Calculated properties

tetragonal Ag4Mg5Tl in P4/mmm, no. 123 | DFT-PBEsol | mean atomic volume: 18.9 Å3/atom
monoclinic Ga8Te5Se3 in Pm, no. 6, ordered Pm structure with 53% unlike-atom pairs | r2SCAN+D3(BJ) | mean atomic volume: 28.3 Å3/atom